Q: What does r²SCAN-L give for Fr4Pd2SbAs (Amm2, orthorhombic) (remark: doubtful: it includes the strain energy of another functional's geometry)?
A: The energy of mixing from Fr2PdAs and Fr2PdSb in the Amm2 structure is 15.43 meV/atom.